Computed values

Q: What does r²SCAN give for the Al0.8Nd0.2O1.5/GaN interface (remark: a learned potential made the glass)?
A: The dielectric film density is 3.79 g/cm³ and the high-frequency dielectric constant of the insulator is 2.90.

Q: What does r²SCAN give for the BaO/GaN interface (remark: a learned potential made the glass)?
A: The dielectric film density is 5.06 g/cm³ and the high-frequency dielectric constant of the insulator is 3.62.

Task: estimate the r²SCAN result for the Sc0.7Y0.3O0.91N0.39/4H-SiC interface (remark: a learned potential made the glass).
Answer: dielectric film density 4.07 g/cm³ and high-frequency dielectric constant of the insulator 4.84

Task: estimate the r²SCAN result for the Al0.6La0.4O1.5/4H-SiC interface (remark: a learned potential made the glass).
Answer: dielectric film density 4.47 g/cm³ and high-frequency dielectric constant of the insulator 3.27

Q: What does r²SCAN give for amorphous Y0.6Ge0.4O1.24N0.31 on 4H-SiC (remark: a learned potential made the glass)?
A: The dielectric film density is 4.79 g/cm³ and the high-frequency dielectric constant of the insulator is 3.79.

Q: What does r²SCAN give for the Ta0.6Nd0.4O1.28N0.55/4H-SiC interface (remark: a learned potential made the glass)?
A: The dielectric film density is 7.68 g/cm³ and the high-frequency dielectric constant of the insulator is 4.96.

Q: What does r²SCAN give for the Al0.5Ti0.5O1.5N0.17/GaN interface (remark: a learned potential made the glass)?
A: The dielectric film density is 3.19 g/cm³ and the high-frequency dielectric constant of the insulator is 3.92.

Task: estimate the r²SCAN result for the MgTiO3/GaN interface (remark: a learned potential made the glass).
Answer: dielectric film density 3.36 g/cm³ and high-frequency dielectric constant of the insulator 3.92

Q: What does r²SCAN give for amorphous Si0.9Al0.1O1.95 on GaN (remark: a learned potential made the glass)?
A: The dielectric film density is 2.26 g/cm³ and the high-frequency dielectric constant of the insulator is 2.16.